Simulation summary

| Crystal | Symmetry | Case | Method | Remark | Hf-177 isotropic HFCC [MHz] | Axial part (A∥ − A_iso)/2 of the ¹⁷⁷Hf hyperfine tensor [MHz] |
|---|---|---|---|---|---|---|
| monoclinic hafnium dioxide | P21/c, no. 14 | sulfur-sulfur pair (S(O)–S(O)), charge -1, spin 1/2, on the O site with 3 Hf at a mean 2.08 Å and the O site with 3 Hf at a mean 2.08 Å, about C1 symmetry, nucleus: Hf with 7 O at 2.04 to 2.20 Å, 4.02 Å from the atom with the most spin | r2SCAN on HSE06 geometries | hardly checked against measurements for such a metal; the orbital term is left out, and may be large; the isotropic part lacks core polarization | 31.3 | -0.81 |